Simulation summary

LDA on r2SCAN+rVV10 geometries predicts that a shorted capacitor of wurtzite AlN (0001) between Ru(0001) electrodes (8 cation planes thick, hcp Ru strained to fit the film, abrupt single-domain model, with 1 N added for each outermost cation at its top interface, polarized away from the top interface) (remark: not checked against measurements; includes any change in the interface's reconstruction) has an energy change from the stoichiometric interface (relative to N2 at 0 K, uncorrected) of 0.25 eV per N added.

spin-polarized r2SCAN+rVV10 on geometries relaxed without spin gives a wurtzite-phase AlN (0001) layer between two grounded Ti-terminated TiN (111) contacts (8 cation planes thick, rock-salt TiN strained to fit the film, abrupt single-domain model, with 1 N added for each outermost cation at its top interface, polarized away from the top interface) (remark: not checked against measurements; an electrode reconstructed; includes any change in the interface's reconstruction) an energy change from the stoichiometric interface (relative to N2 at 0 K, uncorrected) of -0.88 eV per N added.